compound, functional, base-10 logarithm of the gate leakage current density [A/cm²]
HfN/HfO2 (2.2 nm)/SiO2 (0.7 nm) with 3 C in the oxygen plane, Tsu-Esaki tunnelling with the PBEsol/HSE06 barrier and PBEsol band mass, -5.40
NbN/HfO2 (2.5 nm)/SiO2 (0.4 nm) with 3 N in the oxygen plane, Tsu-Esaki tunnelling with the PBEsol/HSE06 barrier and PBEsol band mass, -4.59
"TiN/HfO2 (2.35 nm)/SiO2 (0.4 nm) stack with 1 Sc and 2 Zr in the cap plane, 3 vacancies in the oxygen plane, 4 vacancies in the contact plane and 1 C in the second plane", Tsu-Esaki tunnelling with the PBEsol/HSE06 barrier and PBEsol band mass, -5.98
SiO2(0.4 nm)/HfO2(2.9 nm)/MoC structure whose capping and contact planes respectively contain 1 Al and 2 Ir, Tsu-Esaki tunnelling with the PBEsol/HSE06 barrier and PBEsol band mass, -6.68
"HKMG stack (NbC gate, 2.2 nm HfO2, 0.4 nm SiO2 interlayer) with 1 Al at the cap plane, 3 atom(s) missing from the O plane, 4 missing from the contact plane and 2 N present in the second plane", Tsu-Esaki tunnelling with the PBEsol/HSE06 barrier and PBEsol band mass, -5.53
"WC on 2 nm HfO2 and 0.4 nm SiO2, cap plane with 1 Sc, oxygen plane with 3 N", Tsu-Esaki tunnelling with the PBEsol/HSE06 barrier and PBEsol band mass, -3.33
"ZrN/HfO2 (2.3 nm)/SiO2 (0.7 nm) stack with 1 Ti and 1 Zr in the cap plane, 3 vacancies in the oxygen plane, 4 vacancies in the contact plane and 3 O in the second plane", Tsu-Esaki tunnelling with the PBEsol/HSE06 barrier and PBEsol band mass, -3.86